DFT results

| Formula | Space group | Functional | μ_Co [μB] | μ_Fe [μB] |
|---|---|---|---|---|
| CaLaCoFeO6 | Pc | r²SCAN+U | 1.52 | 3.78 |